Simulation summary

DFT-PBE gives NaBa [Pm-3m, no. 221] a volume of 51.7 Å³ per atom.

DFT-r2SCAN predicts that Ba2Cu3Ag [Pmm2, no. 25] has a volume of 25.9 Å³ per atom.

DFT-PBEsol predicts that Cs3V5O14 [P31m] has a volume of 18.4 Å³ per atom.

DFT-r2SCAN gives Li6B2H [P-6m2] a volume of 14.1 Å³ per atom.